revM11 run on Ba2SiSe4 (space group P21/m) finished: calculated band gap = 7.8 eV
GAM run on SrNiCuSi (space group P-6m2) finished: calculated band gap = 0.0 eV
HISS run on Ti5In2Sn (space group I4/mmm), (100) surface, 8.3 Å film finished: calculated band gap = 0.0 eV
HISS+SOC run on BaAuNiSn2 (space group P4/nmm) finished: calculated band gap = 0.0 eV
MS1 run on AlNb2W5 (space group Pm) finished: calculated band gap = 0.0 eV
TASK run on Mg2GeO4 (space group Cmc21) finished: calculated band gap = 5.4 eV; vs experiment: Mg2GeO4 (spinel, Fd-3m): optical gap 5.1 eV (film, spectroscopic ellipsometry)
HSE06 hybrid DFT run on TaNbVO6 (space group Cm) finished: calculated band gap = 2.2 eV
r2SCAN meta-GGA run on TaWMo, (100)-oriented slab, about 13 Å thick, with titanium in place of the outermost molybdenum finished: calculated band gap = 0.0 eV
HSE06 hybrid DFT run on (100) Cu2AlBSe4 surface (space group I-4), 5.4 Å thick (remark: doubtful: the cells may differ in a second way, such as a distortion that only some of them made, so their differences needn't come from the stated change) finished: calculated band gap = 1.9 eV
AM05 run on SrAg2SnS4 (space group I222) finished: calculated band gap = 0.2 eV
HSEsol run on (010) CaH2PbO2Br2 surface (space group Cm), 5.8 Å thick finished: calculated band gap = 4.1 eV
HSE06 hybrid DFT run on (010) Au8CuGe2 surface (space group C2/m), 16.0 Å thick finished: calculated band gap = 0.0 eV
DFT (PBEsol) run on PbCdSn2Te4 (space group Imma) finished: calculated band gap = 0.0 eV
r2SCAN+rVV10 run on Hf3Zn2In (space group P4/mmm) finished: calculated band gap = 0.0 eV
r2SCAN meta-GGA run on (311) TaW surface (space group Fd-3m), 7.7 Å thick finished: calculated band gap = 0.0 eV
TM run on In5NP3As (space group R3m) finished: calculated band gap = 0.0 eV
HSEsol run on (11-20) UBi2O6 surface (space group P-3m1), 7.7 Å thick finished: calculated band gap = 3.0 eV
HSE06 hybrid DFT run on (001) WMo4Ge10 surface (space group Fmmm), 11.7 Å thick finished: calculated band gap = 0.0 eV
r2SCAN+D3(BJ)-ATM run on (100) Mg2Cd2ZnS5 surface (space group Imm2), 4.0 Å thick finished: calculated band gap = 3.0 eV
r2SCAN+SOC run on (110) LaYAuZn surface (space group P4mm), 7.7 Å thick finished: calculated band gap = 0.0 eV
rMGGAC run on Nb2Ru (space group I4/mmm) finished: calculated band gap = 0.0 eV
vdW-DF-C09 run on (100) TiMn2Ga5 surface (space group I4/mmm), 3.8 Å thick finished: calculated band gap = 0.0 eV
HSE06 hybrid DFT run on SrMgLaIn, (110)-oriented slab, about 14 Å thick, with cadmium in place of the outermost indium finished: calculated band gap = 0.0 eV
DFT (PBEsol) run on CsNa2Ag3P2 (space group C2/m) finished: calculated band gap = 0.5 eV